Simulation summary

[one-shot HSE06 on r2SCAN+rVV10 orbitals and geometries] a free-standing (110) film of 4 cation layers cut from non-polar orthorhombic (Pbcn) Hf0.5Zr0.5O2, indexed on a 5.0 × 5.7 × 5.2 Å cell, Hf and Zr in alternate planes, with 2 H2O taken up on each face per 39 Å² cell (remark: not checked against measurements; sensitive to the arrangement of H; the k-mesh can miss a band edge): bulk-referenced electron affinity (average of the two surfaces) = 1.75 eV